Simulation summary

compound & symmetry & theory & result \\
\hline
orthorhombic Ti$_{11}$NiO$_{24}$ & Cmmm & r²SCAN+U & density 4.34 g/cm³; energy above competing phases 42 meV/atom \\
orthorhombic AgBa$_2$O$_3$ & Cmcm & DFT-HSE06 & calculated least direct gap 2.15 eV \\